| Crystal | Symmetry | Case | Method | Result |
|---|---|---|---|---|
| CdLiPSe₄ | #82 | (100)-oriented surface, 9.3 Å film | HISS+SOC | calculated smallest direct gap 3.404 eV |
| alpha-VNaO₃ | #15 | N_O center (2-fold site), 1 in 24 | HSE06 | lattice constant a 10.62 Å; lattice constant b 9.758 Å; lattice constant c 5.923 Å; mean distance from the doped site to its 2 nearest neighbours 1.844 Å; change in volume per atom 0.898 % |
| BaCaCdAsBi | Cmc21 | (100) surface, 4.6 Å film | SG4 | electron affinity 1.9 eV |
| PdPtGe | P4/nmm | neutral O interstitial, 24-atom cell | vdW-DF-C09 | density of states within about 0.4 eV of the Fermi level 0.224 states/eV per atom |